gaseous GaMe2(NiPr2), name: (diisopropylamido)dimethylgallium by binary-encounter-Bethe (BEB) theory on G0W0 levels//ωB97X-D3(BJ) (remark: not checked against measurements) => total EI cross section (8 eV) 0.0140 Å², total EI cross section (10 eV) 0.405 Å², total EI cross section (12 eV) 1.23 Å², total EI cross section (15 eV) 4.19 Å², total EI cross section (20 eV) 11.1 Å², total EI cross section (30 eV) 20.8 Å²
gaseous Ti(NMe2)3(SMe), name: tris(dimethylamido)(methanethiolato)titanium by binary-encounter-Bethe (BEB) theory on Hartree-Fock orbitals with an ωB97M-V threshold (remark: not checked against measurements) => total EI cross section (8 eV) 0.0651 Å², total EI cross section (10 eV) 0.779 Å², total EI cross section (12 eV) 2.35 Å², total EI cross section (15 eV) 5.24 Å², total EI cross section (20 eV) 12.1 Å², total EI cross section (30 eV) 22.5 Å²
gaseous TiCp(NMe2)3, name: (cyclopentadienyl)tris(dimethylamido)titanium by binary-encounter-Bethe (BEB) theory on G0W0 levels//ωB97X-D3(BJ) (remark: not checked against measurements) => total EI cross section (8 eV) 0.188 Å², total EI cross section (10 eV) 1.71 Å², total EI cross section (12 eV) 3.76 Å², total EI cross section (15 eV) 8.23 Å², total EI cross section (20 eV) 17.7 Å², total EI cross section (30 eV) 31.2 Å²
gaseous Mo(O2CH), name: (formato)molybdenum by binary-encounter-Bethe (BEB) theory on G0W0 levels//ωB97X-D3(BJ) (remark: not checked against measurements) => total EI cross section (8 eV) 0.0518 Å², total EI cross section (10 eV) 0.605 Å², total EI cross section (12 eV) 1.49 Å², total EI cross section (15 eV) 3.03 Å², total EI cross section (20 eV) 5.41 Å², total EI cross section (30 eV) 8.56 Å²
gaseous Ru(C6H6), name: (benzene)ruthenium by binary-encounter-Bethe (BEB) theory on Hartree-Fock orbitals with an ωB97M-V threshold (remark: not checked against measurements) => total EI cross section (8 eV) 0.912 Å², total EI cross section (10 eV) 2.15 Å², total EI cross section (12 eV) 3.64 Å²
gaseous Nb(NMe2), name: (dimethylamido)niobium by binary-encounter-Bethe (BEB) theory on G0W0 levels//ωB97X-D3(BJ) (remark: not checked against measurements) => total EI cross section (8 eV) 1.12 Å², total EI cross section (10 eV) 2.74 Å², total EI cross section (12 eV) 4.24 Å², total EI cross section (15 eV) 6.33 Å², total EI cross section (20 eV) 9.69 Å², total EI cross section (30 eV) 13.8 Å²
gaseous MgCp(NHMe), name: (cyclopentadienyl)(methylamido)magnesium by binary-encounter-Bethe (BEB) theory on G0W0 levels//ωB97X-D3(BJ) (remark: not checked against measurements) => total EI cross section (8 eV) 0.0396 Å², total EI cross section (10 eV) 0.824 Å², total EI cross section (12 eV) 2.05 Å², total EI cross section (15 eV) 4.36 Å², total EI cross section (20 eV) 8.88 Å², total EI cross section (30 eV) 15.2 Å²
gaseous TaOI, name: iodooxotantalum by binary-encounter-Bethe (BEB) theory on Hartree-Fock orbitals with an ωB97M-V threshold (remark: not checked against measurements; a ground state's spin is unsure) => total EI cross section (8 eV) 0.0118 Å²
gaseous In(OH)(Me-amd)2, name: bis(N,N'-dimethylacetamidinato)(hydroxo)indium by binary-encounter-Bethe (BEB) theory on Hartree-Fock orbitals with an ωB97M-V threshold (remark: not checked against measurements) => total EI cross section (8 eV) 0.108 Å², total EI cross section (10 eV) 0.736 Å², total EI cross section (12 eV) 1.69 Å², total EI cross section (15 eV) 4.15 Å², total EI cross section (20 eV) 10.6 Å², total EI cross section (30 eV) 21.0 Å²
gaseous Bi(NMe2)2, name: bis(dimethylamido)bismuth by binary-encounter-Bethe (BEB) theory on G0W0 levels//ωB97X-D3(BJ) (remark: not checked against measurements) => total EI cross section (8 eV) 0.345 Å², total EI cross section (10 eV) 1.40 Å², total EI cross section (12 eV) 2.75 Å², total EI cross section (15 eV) 5.21 Å², total EI cross section (20 eV) 10.3 Å², total EI cross section (30 eV) 17.3 Å²
gaseous Ru(CO)4(NH3), name: amminetetracarbonylruthenium by binary-encounter-Bethe (BEB) theory on G0W0 levels//ωB97X-D3(BJ) (remark: not checked against measurements) => total EI cross section (8 eV) 0.0973 Å², total EI cross section (10 eV) 0.909 Å², total EI cross section (12 eV) 1.96 Å², total EI cross section (15 eV) 3.41 Å², total EI cross section (20 eV) 7.49 Å², total EI cross section (30 eV) 14.1 Å²